DFT results

r2SCAN meta-GGA predicts that the (11-20) surface of Pt2NiSi4 (R-3m) (9.4 Å film) has a vacuum work function of 4.97 eV. GGA-PBEsol predicts that the (101) surface of Nb5S4 (I4/m) (12.5 Å film) has a vacuum work function of 3.71 eV. DFT-LDA predicts that the (101) surface of Ti5Fe4Ga intermetallic (P4/mmm) (slab thickness = 5.7 Å) has a vacuum work function of 3.89 eV. r2SCAN meta-GGA predicts that the (001) surface of CmAs (Fm-3m) (11.6 Å film) has a vacuum work function of 3.82 eV. DFT-LDA predicts that the (110) surface of CuIn3 intermetallic (P21/m) (slab thickness = 7.1 Å) has a vacuum work function of 4.16 eV. HSE06 hybrid DFT gives the (110) surface of V3SiC (Cmcm) (8.6 Å film) a vacuum work function of 3.50 eV. HISS predicts that a (10-10) surface slab of Ca3Mg3In2Ga intermetallic (roughly 14 angstroms thick, using the ordered phase's crystallographic axes, outermost calcium atoms replaced by strontium) has a vacuum work function of 2.96 eV. HSE06 hybrid DFT predicts that the (100) surface of HfNb6Mo2 (C2/m) (9.8 Å film) has a vacuum work function of 3.82 eV.